DFT results

r2SCAN+rVV10 run on BST50 (110) [perovskite (100)]/copper tantalum sulfide (100) finished: work of separation W_sep = 0.74 J m-2, interfacial dipole energy = -2.40 eV
r2SCAN+rVV10 run on boron arsenide (110)/Sr3P4 (100) finished: work of separation W_sep = 0.84 J m-2
r2SCAN+rVV10 run on magnesium silicon arsenide (101)/Sr2In2O5 (100) finished: work of separation W_sep = 1.37 J m-2, interfacial dipole energy = 1.24 eV
r2SCAN+rVV10 run on magnesium germanium phosphide (110)/silicon (111) finished: work of separation W_sep = 1.71 J m-2, interfacial dipole energy = -0.19 eV
r2SCAN+rVV10 run on R3c LiNbO3(11-20) on P-3m1 CaMg2Bi2(10-11) finished: work of separation W_sep = 0.92 J m-2
r2SCAN+rVV10 run on PZT 50/50 (100) [perovskite (110)]/strontium pyrotantalate (010) finished: work of separation W_sep = 0.59 J m-2, interfacial dipole energy = -0.35 eV
r2SCAN+rVV10 run on ScAl3N4 (010) [wurtzite (11-20)]/disilicon dinitride oxide (100) finished: work of separation W_sep = 3.19 J m-2, interfacial dipole energy = -0.79 eV
r2SCAN+rVV10 run on yttrium dodecaboride (111)/lanthanum hexaboride (111) (remark: the work of separation and contact potential missed their lab checks) finished: work of separation W_sep = 3.09 J m-2, contact potential difference Φ(YB12) − Φ(LaB6) = 1.24 eV
r2SCAN+rVV10 run on monoclinic molybdenum dioxide (010)/silica (101) (I-42d) (remark: this method failed a lab check: work of separation) finished: work of separation W_sep = 1.87 J m-2
r2SCAN+rVV10 run on barium tungstate (001)/copper tantalum sulfide (100) finished: work of separation W_sep = 0.48 J m-2, interfacial dipole energy = -1.51 eV
r2SCAN+rVV10 run on copper niobium selenide (110)/yttrium scandate (001) finished: work of separation W_sep = 0.83 J m-2, interfacial dipole energy = 1.58 eV
r2SCAN+rVV10 run on niobium phosphide (001)/Cu2MgSiSe4 (110) (remark: this method failed a lab check: work of separation) finished: work of separation W_sep = 0.52 J m-2
r2SCAN+rVV10 run on tantalum disulfide (0001)/tantalum arsenide (001) finished: work of separation W_sep = 0.90 J m-2
r2SCAN+rVV10 run on copper niobium selenide (100)/Cs2Se3 (010) finished: work of separation W_sep = 0.55 J m-2, interfacial dipole energy = 2.14 eV
r2SCAN+rVV10 run on Al(111) on LiAlO2(100) (γ-LiAlO2 structure) (remark: this method failed a lab check: a work of adhesion's change between two substrates) finished: work of separation W_sep = 0.84 J m-2, effective work of adhesion min(W_sep, 2γ_metal) = 0.84 J m-2, contact angle θ = 101 °
r2SCAN+rVV10 run on 6H silicon carbide (0001)B/SrAu2O4 (100) finished: work of separation W_sep = 3.23 J m-2, minimum atom–atom distance between film and substrate = 1.58 Å
r2SCAN+rVV10 run on bismuth ferrite (11-20)/germanium (110) finished: work of separation W_sep = 1.51 J m-2, interfacial dipole energy = -1.01 eV
r2SCAN+rVV10 run on Al(111) on YAlO3(010) (orthorhombic perovskite structure) (remark: this method failed a lab check: a work of adhesion's change between two substrates) finished: work of separation W_sep = 0.61 J m-2, effective work of adhesion min(W_sep, 2γ_metal) = 0.61 J m-2, contact angle θ = 117 °
r2SCAN+rVV10 run on indium arsenide (100)/InGaAs2 (001) [zincblende (100)], lattice match 4 finished: ideal work of separation = 1.97 J m-2
r2SCAN+rVV10 run on ceria (111)/boron phosphide (111)B finished: work of separation W_sep = 1.05 J m-2, minimum atom–atom distance between film and substrate = 1.33 Å, interfacial dipole energy = -0.86 eV
r2SCAN+rVV10 run on P3221 SiO2(10-10) on Pnma LaFeO3(110) finished: work of separation W_sep = 2.63 J m-2, interfacial dipole energy = 1.17 eV
r2SCAN+rVV10 run on I-42d SiO2(100) on Pnma ThSe2(101) finished: work of separation W_sep = 0.92 J m-2, interfacial dipole energy = -0.91 eV
r2SCAN+rVV10 run on Pn-3m Cu2O(110) on I4/m XeIF7(112) finished: work of separation W_sep = 1.14 J m-2
r2SCAN+rVV10 run on CaTa4O11 (10-12)/cubic germanium telluride (110) finished: work of separation W_sep = 0.83 J m-2, interfacial dipole energy = -0.55 eV